First-principles data

crystal; space group; system; method; ΔEf [eV/atom]
monoclinic Ta3C; C2/m, no. 12; NSP calculation; r²SCAN; -0.4
Sc3ZrN; P4/nmm; -; r²SCAN; -0.8
tetragonal SrFe4Si2P2; P4/nmm, no. 129; -; r²SCAN; -0.5
tetragonal MnCo2Cu2Be2Ga; P4/mmm, no. 123; -; r²SCAN; -0.1
monoclinic BaGe2O4; P2_1/c, no. 14; -; r²SCAN; -2.1
MgInN; P4/nmm; -; r²SCAN; -0.5
tetragonal Li5Cd4Al2VS12; P-4, no. 81; -; r²SCAN; -1.1
Y2Mn2O5; I4/mmm; -; r2SCAN+U; -2.8